Formula; Space group; Case; Functional; Remark; Result
BaCaCu2Si2; P-3m1; Bi substituting for Si, 1 in 8; r2SCAN; doubtful; substitution energy -0.54 eV
Li6La2Ag7Au; Pm; -; r2SCAN; -; density of states within about 0.4 eV of the Fermi level 0.407 states/eV per atom
Pd3CuSe6; R3; iron at the palladium position (Fe_Pd) (site 1 of 3), sublattice concentration 1/12; MACE-MPA-0 (machine-learned potential); -; substitution energy 0.20 eV
W2IrRh; I4/mmm; (100) surface plane, 7.7 Å slab; rMS-RPBEl; -; work function 4.62 eV